Crystal  Space group  Functional  Remark  ΔH_mix relative to In2GaAlO6 (P1) and In2GaScO6 (P1) [meV atom⁻¹]
In4Ga2ScAlO12  P1  LDA  doubtful: it includes the strain energy of another functional's geometry  -2.638